formula, symmetry, system, method, average distance between the defect C atom and 3 neighboring B atoms [Å], total magnetic moment (spin contribution) [μB]
BN, F-43m, "C on N's site next to a vacancy of B, charge -1, nearly C3v symmetry", r2SCAN meta-GGA, 1.549, 1